Y2Al3BN6 in P3m1; MACE-MPA-0 (machine-learned potential); lowest q = 0 optical phonon frequency ν_opt (minus sign if imaginary) -116.0 cm⁻¹
ordered Ta0.5Nb0.5P in Imm2, -3% biaxial strain in the (010) plane, other dimensions held; PET-MAD-S 1.6 (machine-learned potential) (remark: without LO-TO splitting); top zone-centre optical mode 409 cm⁻¹
V3MoO6 in R3, +2.4% uniaxial strain along [0001]; GGA-PBE (remark: doubtful); mean strain normal to the load axis -1.042 %
Mn4N in Pm-3m; r²SCAN; net spin moment 2.16 Bohr magnetons per atom; vs experiment: saturation moment per atom 0.24 μB
ZrPtSi in Pnma, +1.8% shear strain between [001] and [010]; MACE-MPA-0 (machine-learned potential) (remark: without LO-TO splitting); top zone-centre optical mode 339 cm⁻¹
PbSnO2 in R3m, -3% biaxial strain in the (0001) plane; r²SCAN; atomic volume 17.7 Å³ per atom
TiMoS2Se2 in P3m1; GGA-PBE (remark: doubtful); DOS within ~0.2 eV of E_F 0.207 states/eV per atom
kutnahorite (CaMnC2O6); AM05+U; hole effective mass (harmonic mean over directions) 2.321 m₀; largest local spin magnetic moment μ_spin 4.634 μB
Au2PbS3 in Cc, -0.5% uniaxial strain along [010]; PBE+D3; computed lowest direct band-gap energy E_dir 0.386 eV
YMoSe3 in P3m1, +3.6% biaxial strain in the (0001) plane; PBE+D3(BJ); unit-cell edge length a 4.087 angstrom; lattice constant c 9.204 angstrom; D_calc 5.261 g/cc; average nearest-neighbour interatomic distance 2.572 angstrom; d_min(Mo–first shell) 2.430 angstrom; longest Mo bond length in the first coordination shell 2.473 angstrom
ZrTa7C8 in P2/m, at 5 GPa; PET-OMAD-S (machine-learned potential); atomic volume 10.9 Å³ per atom
Sr2ZnP2 in Ibam; PET-OMat-S (machine-learned potential); lowest q = 0 optical phonon frequency ν_opt (minus sign if imaginary) 76.17 cm⁻¹